Calculated properties

PBE predicts that InNbO2S2 in P21 (remark: doubtful: it includes the strain energy of another functional's geometry) has a formation energy from the elements of -1.46 eV/atom.
MEAM (force field) predicts that MnFe3 in C2/m (remark: doubtful) has a bulk modulus B of 163 GPa.
r²SCAN predicts that IrPtSi$_{2}$ in Pmn2$_{1}$, orthorhombic has a D(E) averaged from about 0.2 eV below to about 0.2 eV above E$_{F}$ of 0.121 states/eV per atom.
PBEsol predicts that CoCu3 in Cmmm has a V/N of 11.1 Å3/atom.